First-principles data

HSE06 predicts that ordered Sn$_{0.5}$Ge$_{0.3}$Si$_{0.2}$ (Cm) has a computed band gap of 0.4 eV. LDA predicts that As1 Br1 S1 (P$\bar{1}$) (at 4 GPa) has a lowest optical phonon at the zone centre (negative if imaginary) of 76.08 cm⁻¹. r2SCAN+D4 gives θ-aluminum(III) oxide a mean electronic relative permittivity of 3.001 and a long-wavelength refractive index (mean over directions) of 1.732. When Al2O3 (amorphous) is measured, the electronic permittivity is 3.2. When Al2O3 (phase not stated) is measured, the refractive index is 1.768 (wavelength and polarisation not clearly stated). BEEF-vdW gives O1 S1 Sb2 Se1 (C2/m) a volume of 25 Å³/atom. PBEsol gives As1 In4 N2 P1 (I$\bar{4}$) a volume of 20 Å³/atom. r2SCAN predicts that Al2 As3 In1 (Pmn2$_1$) (remark: without LO-TO splitting) has a highest zone-center phonon of 374 cm-1. MACE-MPA-0 (machine-learned potential) predicts that Al3 Hf1 Ni1 Rh2 Ti2 (Amm2) has a volume of 15 Å³/atom. LDA gives AlB2-type lutetium diboride a computed band gap of 0.0 eV.